Task: estimate the HISS result for MnPtCu₂ in P4/mmm, tetragonal (at 2.5 GPa).
Answer: magnetic moment per atom 1.2 μB per atom

Task: estimate the PBEsol+SOC result for CuV2O6 in P-1 (-1.6% biaxial strain in the (001) plane).
Answer: magnetic moment per atom 0.1 μB per atom

Q: What does DFT (r2SCAN) give for GdY₂Zn₆Al₆ in Fmmm, orthorhombic?
A: The magnetic moment per atom is 0.5 μB per atom.

Q: What does DFT (PBEsol) give for Ni₉GaGe₂ in P4/mmm, tetragonal?
A: The magnetic moment per atom is 0.0 μB per atom.

Q: What does DFT (r2SCAN) give for ordered MnHgSe₀.₅Te₁.₅ in Cm, monoclinic (on the lattice of Zn2Hg2SeTe3)?
A: The magnetic moment per atom is 1.2 μB per atom.

Task: estimate the DFT (PBEsol) result for TaRhCoPt in Pmmm, orthorhombic (+1% uniaxial strain along [001], other dimensions held).
Answer: magnetic moment per atom 0.2 μB per atom

Task: estimate the DFT (PBEsol) result for Co5Ni3Pd2 in Amm2.
Answer: magnetic moment per atom 1.1 μB per atom

Q: What does DFT (r2SCAN) give for Co₆Al in R3̄, rhombohedral (at 3 GPa)?
A: The magnetic moment per atom is 1.6 μB per atom.

Task: estimate the DFT (r2SCAN) result for FeMnPtPd2Ni3 in Pm (at 3 GPa).
Answer: magnetic moment per atom 1.2 μB per atom

Task: estimate the DFT (r2SCAN) result for TiNbCr₂N₄ in Pmm2, orthorhombic (at 4.5 GPa).
Answer: magnetic moment per atom 0.5 μB per atom

Task: estimate the DFT (PBEsol) result for B2 MnPd in Pm-3m (+2.4% biaxial strain in the (001) plane, other dimensions held) (remark: not the ground state).
Answer: magnetic moment per atom 2.2 μB per atom

Q: What does DFT (r2SCAN) give for TiAl₅TaFe₂ in Cm, monoclinic?
A: The magnetic moment per atom is 0.3 μB per atom.

Q: What does DFT (r2SCAN) give for Sr3Fe3Si2NbO14 in P321 (spins up-up-down)?
A: The magnetic moment per atom is 0.2 μB per atom.

Q: What does DFT (r2SCAN) give for RaMoF₆ in R3̄m, rhombohedral (+2% biaxial strain in the (11-20) plane)?
A: The magnetic moment per atom is 0.3 μB per atom.

Q: What does DFT (PBEsol) give for Co₂NiGa in P4/mmm, tetragonal (spins up-down-up-down)?
A: The magnetic moment per atom is 0.0 μB per atom.

Task: estimate the HSE06+D3(BJ) result for Hf₂VS₂Se₄ in Cm, monoclinic.
Answer: magnetic moment per atom 0.2 μB per atom

Q: What does DFT (r2SCAN) give for PrMnSi in P4/nmm (remark: 4f moments left out)?
A: The magnetic moment per atom is 0.6 μB per atom.

Task: estimate the HSE03 result for Cs4CrSe4 in I-42m.
Answer: magnetic moment per atom 0.2 μB per atom

Task: estimate the DFT-LDA result for MnHg3Se4 in P-43m (+1% biaxial strain in the (111) plane).
Answer: magnetic moment per atom 0.6 μB per atom

Q: What does DFT (r2SCAN) give for CrRhNi₂ in F222, orthorhombic (+2.4% biaxial strain in the (001) plane) (remark: doubtful)?
A: The magnetic moment per atom is 0.0 μB per atom.

Task: estimate the rSCAN result for Li₂MoF₆ (lithium hexafluoromolybdate(IV)) in P312, trigonal.
Answer: magnetic moment per atom 0.2 μB per atom

Task: estimate the HSE12 result for a sheet of PuCl3.
Answer: magnetic moment per atom 1.2 μB per atom

Q: What does DFT (r2SCAN) give for HfZr2VN4 in Cm (+1.5% uniaxial strain along [100])?
A: The magnetic moment per atom is 0.0 μB per atom.

Q: What does PBEsol+SOC give for Co3Pd in P-6m2 (spins ferromagnetic)?
A: The magnetic moment per atom is 1.3 μB per atom.

Q: What does DFT (PBEsol) give for Ni in Fm-3m (-0.75% uniaxial strain along [111])?
A: The magnetic moment per atom is 0.6 μB per atom.
As measured, unstrained Ni (Fm-3m) has a saturation moment per atom of 0.606 μB (extrapolated to 0 K).

Task: estimate the DFT-LDA result for MnCo₂Pb in Fm3̄m, cubic (+1.5% uniaxial strain along [001]).
Answer: magnetic moment per atom 1.3 μB per atom

Task: estimate the optB88-vdW result for HfTaNb₂Ni₄Si₈ in I4mm, tetragonal (spins ferromagnetic).
Answer: magnetic moment per atom 0.0 μB per atom

Task: estimate the DFT (r2SCAN) result for Ba₆Ni₅O₁₅ in R32, rhombohedral (+2% biaxial strain in the (10-10) plane, other dimensions held).
Answer: magnetic moment per atom 0.1 μB per atom

Task: estimate the MS-PBEl result for CrIr₅ in Cmmm, orthorhombic (spins up-up-down).
Answer: magnetic moment per atom 0.1 μB per atom

Task: estimate the DFT (r2SCAN) result for LuNi2 Laves phase in Fd-3m (on the lattice of PuNi2).
Answer: magnetic moment per atom 0.0 μB per atom

Q: What does DFT (PBEsol) give for Ti3MoSe6 in R-3?
A: The magnetic moment per atom is 0.1 μB per atom.

Q: What does hybrid DFT (HSE06) give for GaPdMn2N in P4/mmm (remark: not the ground state)?
A: The magnetic moment per atom is 1.5 μB per atom.